Compound  Space group  Theory  D$_{calc}$ [g/cc]  E$_{hull}$ (compound itself excluded from the hull) [meV/atom]  Cohesive energy (E$_{coh}$) [eV/atom]
P2O2F4  P21/m  r²SCAN+rVV10  2.40  48  4.47